DFT results

Na5LiC6 in Imm2
functional: DFT-r2SCAN
density: 1.608 g cm⁻³
mean nearest-neighbour distance: 1.896 Å
lattice constant a: 5.322 Å
length of lattice vector b: 12.15 Å
length of lattice vector c: 6.192 Å
average distance from Li to its 7 nearest neighbors: 2.596 Å

CaCd₃F₈ in Pm3̄m, #221
functional: DFT-PBE
density: 5.311 g cm⁻³
mean nearest-neighbour distance: 2.376 Å
lattice constant a: 5.490 Å
average distance from Ca to its 8 nearest neighbors: 2.376 Å
average distance from Cd to its 8 nearest neighbors: 2.378 Å

YScO3 in Pnma
functional: DFT-PBEsol
density: 4.994 g cm⁻³
mean nearest-neighbour distance: 2.109 Å
lattice constant a: 5.690 Å
length of lattice vector b: 7.878 Å
length of lattice vector c: 5.395 Å
average distance from Y to its 8 nearest neighbors: 2.470 Å
experiment: density = 4.931 g/cm³ (perovskite, from unit-cell volume)

luzonite-type InGa₃P₄ in P4̄3m, #215
functional: DFT-PBE
density: 4.193 g cm⁻³
mean nearest-neighbour distance: 2.418 Å
lattice constant a: 5.618 Å
average distance from In to its 4 nearest neighbors: 2.530 Å
average distance from Ga to its 4 nearest neighbors: 2.402 Å